Relaxed structures from a DFT study of a free-standing (101) film of 6 cation layers cut from tetragonal (P42/nmc) Hf0.5Zr0.5O2; indexed on a 3.6 × 3.6 × 5.2 Å cell, Hf and Zr in alternate planes, bare, doped with 2 Nd for Hf and 1 O vacancy per 45 Å² cell

They can include metastable forms, forms that only their symmetry keeps from distorting, and reference structures, such as a clean host or a free molecule. Many lattices were held, and may come from another functional. Learned potentials proposed many of the starting structures, and made any amorphous part.

A film (10 Hf, 2 Nd, 47 O and 12 Zr atoms), relaxed in r2SCAN+rVV10:
71
Lattice="7.1594 0 0 3.5797 6.2971 0 0 0 30.6" pbc="T T F"
O 3.588 0.295 7.011
O 7.191 0.295 7.008
O 5.385 3.781 7.201
O 8.963 3.792 7.195
Hf 3.593 4.707 7.835
Hf 7.177 4.706 7.834
Zr 1.799 1.454 7.916
Zr 5.378 1.482 7.923
O 3.589 2.381 8.499
O 7.175 2.377 8.502
O 5.384 5.881 8.749
O 8.968 5.89 8.735
O 3.591 4.498 9.901
O 7.181 4.499 9.898
O 5.381 1.729 10.144
O 1.804 1.72 10.153
Hf 3.59 2.614 10.74
Hf 7.175 2.614 10.74
Zr 5.385 5.732 10.807
Zr 8.964 5.722 10.787
O 3.602 0.315 11.388
O 7.166 0.318 11.385
O 5.387 3.825 11.624
O 8.963 3.829 11.629
O 3.59 2.421 12.819
O 7.179 2.42 12.822
O 5.383 5.982 13.114
O 8.965 5.951 13.129
Hf 3.604 0.548 13.693
Hf 7.165 0.548 13.693
Zr 5.384 3.664 13.705
Zr 8.963 3.703 13.723
O 3.615 4.543 14.323
O 7.153 4.546 14.319
O 1.807 1.782 14.551
O 5.382 1.79 14.555
O 3.659 0.358 15.766
O 7.11 0.359 15.763
O 8.963 4.003 16.019
O 5.386 3.866 16.066
Zr 1.805 1.592 16.579
Zr 5.385 1.636 16.66
Hf 3.618 4.769 16.654
Hf 7.151 4.769 16.655
O 3.531 2.534 17.184
O 7.238 2.533 17.185
O 5.383 5.991 17.374
O 8.966 6.032 17.609
O 3.771 4.597 18.81
O 7 4.598 18.809
O 1.806 1.697 18.88
O 5.385 2.182 18.864
Hf 3.534 2.632 19.517
Hf 7.236 2.632 19.517
Zr 5.384 5.962 19.522
Zr 8.964 5.712 19.66
O 3.657 0.554 20.082
O 7.112 0.554 20.08
O 8.964 3.739 20.316
O 3.949 2.85 21.465
O 6.82 2.847 21.465
O 5.385 5.537 21.545
O 8.966 5.806 21.729
Nd 3.609 0.631 22.616
Nd 7.161 0.633 22.617
Zr 8.967 3.847 22.551
Zr 5.386 3.693 22.777
O 1.806 1.942 23.193
O 3.533 4.589 23.441
O 7.24 4.589 23.439
O 5.385 1.846 23.592

A film (10 Hf, 2 Nd, 47 O and 12 Zr atoms), relaxed in r2SCAN+rVV10:
71
Lattice="7.1594 0 0 3.5797 6.2971 0 0 0 30.6" pbc="T T F"
O 3.592 0.235 7.004
O 7.149 0.234 7.002
O 5.379 3.735 7.189
O 8.958 3.723 7.196
Hf 3.591 4.648 7.83
Hf 7.165 4.648 7.83
Zr 1.806 1.425 7.918
Zr 5.385 1.396 7.91
O 3.594 2.321 8.495
O 7.167 2.318 8.496
O 5.373 5.833 8.732
O 8.955 5.824 8.745
O 3.591 4.439 9.896
O 7.161 4.439 9.895
O 1.801 1.673 10.14
O 5.379 1.663 10.15
Hf 3.593 2.556 10.738
Hf 7.167 2.556 10.738
Zr 5.377 5.665 10.785
Zr 8.957 5.674 10.803
O 3.581 0.257 11.384
O 7.175 0.258 11.384
O 5.378 3.773 11.628
O 8.956 3.769 11.622
O 3.593 2.362 12.819
O 7.164 2.362 12.819
O 5.378 5.896 13.129
O 8.958 5.926 13.115
Hf 3.58 0.491 13.694
Hf 7.177 0.491 13.694
Zr 5.379 3.648 13.722
Zr 8.958 3.608 13.704
O 3.568 4.488 14.319
O 7.19 4.488 14.32
O 1.799 1.735 14.559
O 5.379 1.728 14.553
O 3.526 0.302 15.765
O 7.233 0.302 15.766
O 5.379 3.949 16.023
O 8.959 3.813 16.068
Zr 5.38 1.538 16.582
Zr 1.8 1.582 16.664
Hf 3.565 4.714 16.658
Hf 7.193 4.714 16.659
O 3.653 2.477 17.19
O 7.106 2.479 17.188
O 8.958 5.938 17.379
O 5.381 5.979 17.614
O 3.416 4.545 18.813
O 7.344 4.543 18.815
O 5.382 1.645 18.886
O 1.799 2.13 18.87
Hf 3.651 2.579 19.522
Hf 7.108 2.58 19.525
Zr 8.96 5.91 19.527
Zr 5.38 5.66 19.665
O 3.528 0.501 20.083
O 7.233 0.501 20.089
O 5.377 3.687 20.322
O 3.229 2.791 21.467
O 7.518 2.8 21.475
O 8.96 5.484 21.55
O 5.385 5.753 21.735
Nd 3.579 0.582 22.623
Nd 7.186 0.576 22.624
Zr 5.394 3.794 22.556
Zr 8.966 3.641 22.784
O 5.384 1.89 23.2
O 3.659 4.534 23.442
O 7.112 4.539 23.45
O 1.802 1.793 23.598

A film (10 Hf, 2 Nd, 47 O and 12 Zr atoms), relaxed in r2SCAN+rVV10:
71
Lattice="7.1594 0 0 3.5797 6.2971 0 0 0 30.9" pbc="T T F"
O 10.231 6.021 7.012
O 3.56 0.293 7.092
O 5.571 3.54 7.23
O 8.938 3.519 7.626
Zr 5.499 1.132 7.871
Hf 3.81 4.404 7.976
Hf 7.163 4.66 8.021
Zr 2.102 1.464 8.194
O 5.362 5.734 8.693
O 7.216 1.673 8.814
O 3.869 2.349 8.758
O 8.484 5.929 9.15
O 6.727 4.024 9.92
O 3.554 4.569 9.987
O 2.087 1.482 10.298
O 5.399 1.612 10.928
Hf 7.38 2.352 10.924
Zr 5.484 5.564 10.864
Hf 3.688 2.691 11.025
Zr 9.165 5.77 11.118
O 8.952 3.732 11.619
O 0.284 0.318 11.674
O 7.187 5.938 11.818
O 4.894 4.008 12.09
O 3.135 2.026 12.899
O 7.133 2.569 12.963
O 9.222 5.799 13.294
Zr 9.041 3.58 13.813
Hf 3.795 0.372 13.93
O 5.376 5.933 13.905
Hf 7.235 0.701 14.011
Zr 5.575 3.783 14.087
O 5.358 1.762 14.611
O 7.419 4.622 14.643
O 3.594 3.965 14.774
O 1.305 2.026 15.064
O 6.687 0.057 15.887
O 3.555 0.581 15.952
O 5.628 3.813 16.268
Zr 5.449 1.594 16.828
O 8.949 3.961 16.851
Hf 3.78 4.686 16.871
Zr 1.968 1.826 17.05
Hf 7.228 5.004 16.995
O 5.333 6.079 17.534
O 3.815 2.651 17.615
O 7.169 1.995 17.763
O 4.837 0.042 18.075
O 6.704 4.381 18.881
O 3.524 4.903 18.905
O 2.033 1.85 19.248
Zr 5.42 5.95 19.689
O 5.344 1.975 19.792
Hf 7.319 2.67 19.933
Hf 3.639 3.073 19.917
Zr 9.056 6.109 20.099
O 8.887 4.025 20.536
O 7.37 0.6 20.581
O 3.431 0.175 20.8
O 4.943 4.46 21.006
O 3.576 2.607 21.904
O 7.003 2.759 21.986
O 9.009 6.075 22.184
Zr 3.664 0.755 22.894
Zr 5.273 3.73 22.91
Nd 8.906 3.844 22.916
Nd 7.14 0.722 23.288
O 6.766 5.072 23.475
O 2.022 1.579 23.746
O 3.78 4.755 23.771
O 5.169 1.852 23.888

A film (10 Hf, 2 Nd, 47 O and 12 Zr atoms), relaxed in r2SCAN+rVV10:
71
Lattice="7.1594 0 0 3.5797 6.2971 0 0 0 30.6" pbc="T T F"
O 3.564 0.278 6.984
O 7.13 0.272 7.013
O 5.34 3.769 7.18
O 8.943 3.758 7.187
Hf 3.563 4.679 7.815
Hf 7.139 4.689 7.828
Zr 5.356 1.434 7.902
Zr 1.776 1.457 7.911
O 3.568 2.341 8.517
O 7.137 2.38 8.46
O 5.373 5.863 8.725
O 8.903 5.859 8.73
O 3.556 4.485 9.871
O 7.143 4.472 9.908
O 1.749 1.705 10.125
O 5.376 1.689 10.136
Hf 3.567 2.586 10.728
Hf 7.138 2.592 10.72
Zr 5.35 5.697 10.78
Zr 8.933 5.704 10.791
O 3.553 0.331 11.322
O 7.15 0.263 11.422
O 5.309 3.8 11.605
O 8.968 3.79 11.614
O 3.588 2.391 12.849
O 7.114 2.409 12.778
O 5.393 5.91 13.111
O 8.891 5.945 13.09
Hf 3.557 0.524 13.668
Hf 7.15 0.511 13.686
Zr 8.93 3.644 13.693
Zr 5.349 3.65 13.707
O 3.541 4.577 14.224
O 7.159 4.46 14.392
O 1.689 1.753 14.519
O 5.44 1.735 14.571
O 3.515 0.376 15.678
O 7.222 0.295 15.818
O 9.019 3.826 16.041
O 5.268 3.918 16
Zr 1.77 1.595 16.611
Zr 5.359 1.587 16.614
Hf 3.541 4.743 16.64
Hf 7.142 4.721 16.612
O 7.121 2.564 17.019
O 3.587 2.413 17.338
O 8.807 5.959 17.39
O 5.597 5.989 17.52
O 3.677 4.758 18.728
O 7.053 4.47 18.873
O 1.52 1.654 18.984
O 5.595 1.759 19.132
Zr 5.356 5.789 19.539
Nd 3.556 2.631 19.744
Nd 8.943 5.826 19.691
Zr 7.181 2.682 19.919
O 8.898 3.751 20.693
O 0.279 0.279 20.835
O 3.284 0.352 20.758
O 5.354 4.003 20.866
O 7.201 2.559 22.091
O 8.903 5.816 22.184
O 3.429 2.575 22.258
Zr 8.915 3.857 22.651
Hf 7.079 0.54 22.805
Hf 3.595 0.568 22.794
Zr 5.317 3.574 22.845
O 3.712 4.809 23.425
O 6.947 4.781 23.413
O 1.752 0.896 23.532
O 5.354 1.579 23.616

A film (10 Hf, 2 Nd, 47 O and 12 Zr atoms), relaxed in r2SCAN+rVV10:
71
Lattice="7.1594 0 0 3.5797 6.2971 0 0 0 30.6" pbc="T T F"
O 3.529 0.288 7.016
O 7.066 0.287 6.976
O 5.349 3.789 7.178
O 8.902 3.767 7.189
Hf 3.547 4.704 7.831
Hf 7.12 4.692 7.815
Zr 5.367 1.436 7.897
Zr 1.793 1.485 7.915
O 7.132 2.349 8.519
O 3.564 2.4 8.46
O 5.287 5.886 8.722
O 8.925 5.867 8.736
O 3.538 4.487 9.913
O 7.113 4.5 9.869
O 1.792 1.722 10.128
O 5.319 1.701 10.138
Hf 3.563 2.608 10.726
Hf 7.128 2.6 10.73
Zr 5.339 5.712 10.779
Zr 8.915 5.721 10.795
O 7.137 0.348 11.324
O 3.539 0.275 11.428
O 5.374 3.813 11.608
O 8.868 3.807 11.616
O 3.571 2.424 12.782
O 7.1 2.405 12.854
O 5.294 5.923 13.115
O 8.959 5.96 13.096
Hf 3.537 0.525 13.692
Hf 7.133 0.539 13.674
Zr 5.337 3.665 13.711
Zr 8.915 3.658 13.695
O 7.146 4.591 14.228
O 3.529 4.473 14.398
O 1.839 1.766 14.525
O 5.245 1.751 14.577
O 7.171 0.391 15.684
O 3.466 0.308 15.826
O 8.829 3.84 16.046
O 5.421 3.932 16.006
Zr 1.761 1.608 16.619
Zr 5.331 1.599 16.622
Hf 3.546 4.734 16.618
Hf 7.148 4.755 16.647
O 3.568 2.577 17.027
O 7.102 2.427 17.346
O 9.041 5.972 17.398
O 5.089 6.002 17.526
O 7.012 4.772 18.735
O 3.636 4.483 18.882
O 2.01 1.666 18.992
O 5.094 1.771 19.141
Zr 5.332 5.802 19.546
Nd 8.906 5.838 19.699
Nd 7.133 2.644 19.752
Zr 3.508 2.695 19.927
O 8.951 3.764 20.701
O 3.251 0.291 20.843
O 0.246 0.365 20.767
O 5.335 4.016 20.874
O 3.49 2.571 22.099
O 8.947 5.828 22.193
O 7.261 2.588 22.267
Zr 8.936 3.869 22.66
Hf 3.611 0.552 22.814
Hf 7.094 0.581 22.803
Zr 5.373 3.587 22.853
O 3.744 4.794 23.421
O 6.978 4.822 23.433
O 1.779 0.91 23.54
O 5.336 1.591 23.624

A film (10 Hf, 2 Nd, 47 O and 12 Zr atoms), relaxed in r2SCAN+rVV10:
71
Lattice="7.1594 0 0 3.5797 6.2971 0 0 0 30.6" pbc="T T F"
O 3.561 0.274 6.979
O 7.165 0.273 7.012
O 5.382 3.756 7.188
O 8.985 3.772 7.18
Hf 3.599 4.681 7.816
Hf 7.185 4.69 7.829
Zr 1.84 1.43 7.899
Zr 5.423 1.465 7.913
O 3.608 2.339 8.517
O 7.199 2.382 8.462
O 5.403 5.859 8.733
O 8.932 5.869 8.724
O 3.597 4.485 9.871
O 7.175 4.474 9.909
O 1.798 1.691 10.139
O 5.426 1.709 10.128
Hf 3.605 2.588 10.73
Hf 7.197 2.595 10.724
Zr 5.394 5.708 10.793
Zr 8.977 5.7 10.78
O 3.615 0.332 11.325
O 7.177 0.265 11.424
O 5.352 3.795 11.616
O 9.009 3.802 11.608
O 7.208 2.411 12.781
O 3.578 2.394 12.851
O 5.435 5.949 13.095
O 8.935 5.914 13.114
Hf 3.611 0.527 13.673
Hf 7.176 0.514 13.691
Zr 5.396 3.647 13.695
Zr 8.976 3.654 13.71
O 3.625 4.578 14.229
O 7.168 4.464 14.393
O 5.474 1.756 14.523
O 1.726 1.741 14.576
O 3.649 0.38 15.683
O 7.104 0.299 15.823
O 5.309 3.832 16.044
O 9.057 3.924 16.006
Zr 1.808 1.59 16.62
Zr 5.398 1.599 16.616
Hf 3.626 4.746 16.643
Hf 7.184 4.725 16.617
O 7.205 2.567 17.025
O 3.58 2.419 17.341
O 5.518 5.964 17.396
O 8.726 5.995 17.524
O 3.489 4.764 18.731
O 7.273 4.475 18.879
O 5.646 1.659 18.989
O 1.572 1.764 19.137
Zr 8.969 5.795 19.543
Nd 3.61 2.637 19.748
Nd 5.382 5.831 19.697
Zr 7.145 2.687 19.923
O 5.428 3.757 20.697
O 6.888 0.284 20.839
O 3.883 0.358 20.764
O 8.972 4.009 20.87
O 7.127 2.565 22.095
O 5.424 5.821 22.19
O 3.739 2.581 22.263
Zr 5.412 3.861 22.656
Hf 7.247 0.546 22.81
Hf 3.572 0.574 22.799
Zr 9.01 3.58 22.849
O 3.455 4.815 23.43
O 7.381 4.787 23.418
O 5.416 0.904 23.537
O 1.813 1.584 23.621

A film (10 Hf, 2 Nd, 47 O and 12 Zr atoms), relaxed in r2SCAN+rVV10:
71
Lattice="7.1594 0 0 3.5797 6.2971 0 0 0 30.8" pbc="T T F"
O 3.438 1.094 7.019
O 5.246 3.922 7.219
O 7.188 0.484 7.36
O 8.958 3.75 7.413
Zr 1.773 1.627 8.016
Hf 3.559 4.808 7.981
Zr 5.173 1.593 8.053
Hf 7.067 4.581 8.157
O 6.935 2.668 8.716
O 8.553 5.973 8.677
O 5.603 5.877 8.857
O 3.678 2.701 8.973
O 3.432 5.049 9.986
O 1.64 1.726 10.131
O 7.265 4.571 10.321
O 5.451 1.5 10.383
Hf 7.114 2.573 10.949
Zr 5.313 5.776 10.925
Zr 8.908 5.77 10.932
Hf 3.546 2.54 11.01
O 5.139 3.788 11.525
O 3.395 0.574 11.594
O 7.327 0.489 11.839
O 9.155 3.655 11.798
O 7.016 2.726 13.02
O 8.836 5.899 13.016
O 3.772 2.474 13.283
O 5.512 5.652 13.326
Hf 3.603 0.469 13.916
Hf 7.178 0.452 13.916
Zr 8.969 3.623 13.873
Zr 5.388 3.658 13.868
O 1.678 1.629 14.457
O 3.412 4.774 14.555
O 7.409 4.657 14.733
O 5.539 1.395 14.781
O 5.337 3.742 15.894
O 3.434 0.497 16.017
O 0.278 0.372 16.192
O 9.106 3.49 16.244
Zr 1.853 1.533 16.82
Zr 5.438 1.473 16.827
Hf 3.656 4.642 16.828
Hf 7.23 4.629 16.81
O 8.947 5.749 17.345
O 7.048 2.632 17.5
O 3.868 2.568 17.597
O 5.506 5.421 17.683
O 1.852 1.363 18.927
O 3.526 4.794 19.036
O 7.38 4.757 19.128
O 5.482 1.236 19.304
Zr 5.463 5.673 19.72
Nd 3.666 2.504 19.939
Zr 9.035 5.637 19.92
Nd 7.257 2.516 19.953
O 9.064 3.702 20.848
O 0.415 0.247 20.981
O 3.333 0.284 20.976
O 5.438 3.876 20.994
O 9.026 5.797 22.146
O 7.353 2.527 22.431
O 3.555 2.526 22.466
Zr 9.038 3.836 22.806
Hf 3.699 0.495 22.966
Hf 7.21 0.491 22.961
Zr 5.452 3.475 23.01
O 3.794 4.764 23.573
O 7.108 4.759 23.572
O 1.872 0.778 23.707
O 5.46 1.47 23.781

A film (10 Hf, 2 Nd, 47 O and 12 Zr atoms), relaxed in r2SCAN+rVV10:
71
Lattice="7.1594 0 0 3.5797 6.2971 0 0 0 31.1" pbc="T T F"
O 3.756 1.321 6.998
O 8.917 3.729 7.111
O 7.218 0.351 7.247
O 5.308 3.723 7.566
Zr 5.528 1.447 7.939
Zr 1.991 1.564 7.957
Hf 3.433 4.665 7.987
Hf 7.197 4.398 8.193
O 8.753 5.725 8.638
O 7.314 2.448 8.749
O 6.033 6.075 8.801
O 3.085 2.894 9.132
O 3.734 5.36 9.902
O 5.306 1.575 9.991
O 7.196 4.393 10.297
O 1.57 1.454 10.756
Zr 8.946 5.649 10.803
Zr 5.517 5.662 10.924
Hf 6.938 2.357 11.011
Hf 3.497 2.412 11.094
O 3.712 0.399 11.592
O 5.194 3.609 11.557
O 9.376 3.937 11.763
O 6.375 0.51 12.109
O 5.248 5.994 13.034
O 7.322 2.506 13.076
O 3.517 2.425 13.207
O 7.614 4.956 13.653
Zr 9 3.553 13.938
Nd 5.436 3.73 13.926
Zr 3.471 0.526 14.024
Hf 7.2 0.587 14.042
O 3.382 4.84 14.47
O 5.304 1.289 14.778
O 1.747 1.598 14.83
O 6.639 6.079 15.917
O 8.584 3.831 16.075
O 7.158 0.499 16.213
O 5.603 3.588 16.318
Nd 3.49 4.582 16.932
Zr 1.799 1.306 16.999
Zr 5.531 1.585 17.053
O 3.571 2.18 17.068
Hf 7.125 4.611 17.255
O 7.333 2.418 17.852
O 8.692 5.965 17.959
O 5.372 5.778 18.064
O 3.148 4.165 19.16
O 5.292 2.135 19.258
O 7.094 4.467 19.415
O 2.005 1.652 19.457
Hf 7.283 2.428 19.978
Zr 9.009 5.476 20.048
O 7.128 0.312 20.136
Zr 5.493 5.844 20.143
Hf 3.644 2.598 20.297
O 3.789 0.397 20.783
O 8.79 3.611 21.132
O 4.926 4.121 21.195
O 6.62 2.218 21.939
O 1.771 0.216 22.306
O 9.185 5.85 22.298
O 3.497 2.43 22.423
Hf 3.827 0.406 22.864
Zr 5.313 3.517 23.115
Hf 7.193 0.724 23.205
Zr 9.071 3.76 23.153
O 7.084 4.716 23.497
O 3.702 4.672 23.868
O 5.27 1.53 23.998
O 8.297 2.164 24.102

A film (10 Hf, 2 Nd, 47 O and 12 Zr atoms), relaxed in r2SCAN+rVV10:
71
Lattice="7.1594 0 0 3.5797 6.2971 0 0 0 31.1" pbc="T T F"
O 3.883 0.301 6.981
O 5.102 4.42 7.133
O 8.805 3.658 7.257
O 7.09 0.441 7.624
Hf 6.891 4.904 7.905
Hf 3.341 4.62 8.015
Zr 5.217 1.197 8.217
Zr 1.451 1.819 8.218
O 3.593 2.527 8.629
O 6.709 2.824 8.702
O 8.696 5.571 8.988
O 5.851 6.169 9.168
O 1.557 2.384 10.101
O 3.663 4.718 10.052
O 5.29 1.391 10.347
Hf 3.537 2.576 10.788
Hf 6.893 2.562 11.066
O 7.291 4.631 11.062
Zr 9.169 5.55 11.141
Zr 5.427 5.619 11.204
O 7.358 0.578 11.573
O 3.152 0.867 11.755
O 5.112 3.519 11.805
O 2.429 3.688 12.117
O 7.119 2.671 13.121
O 9.199 5.921 13.21
O 5.18 5.655 13.394
Hf 7.257 0.747 14.01
Nd 3.616 0.584 14.06
Zr 8.954 3.748 14.087
Zr 5.585 3.757 14.279
O 1.79 1.818 14.568
O 7.319 4.727 14.741
O 5.478 1.732 14.841
O 3.632 3.978 14.766
O 7.332 0.441 16.005
O 3.464 0.455 16.363
O 5.703 3.751 16.4
O 8.735 3.598 16.588
Zr 5.457 1.556 17.027
Nd 3.618 4.68 17.177
Zr 1.847 1.6 17.35
Hf 7.231 4.892 17.251
O 3.79 2.421 17.871
O 8.943 6 17.948
O 7.079 2.092 18.048
O 5.448 5.891 18.14
O 7.304 4.486 19.246
O 1.898 1.883 19.442
O 3.475 4.526 19.545
O 5.385 1.543 19.813
Hf 7.193 2.549 20.233
Hf 3.69 2.558 20.168
Zr 5.429 5.623 20.232
Zr 8.981 5.731 20.245
O 7.365 0.41 20.836
O 3.502 0.326 20.859
O 5.494 3.743 20.954
O 8.709 3.791 21.196
O 3.616 2.499 22.189
O 6.974 2.339 22.381
O 9.013 6.072 22.365
O 5.419 5.728 22.49
Hf 7.325 0.387 23.004
Hf 3.626 0.581 23.06
Zr 5.359 3.514 23.156
Zr 8.901 3.606 23.196
O 3.501 4.619 23.792
O 7.228 4.585 23.83
O 1.802 1.589 23.851
O 5.004 1.745 24.119
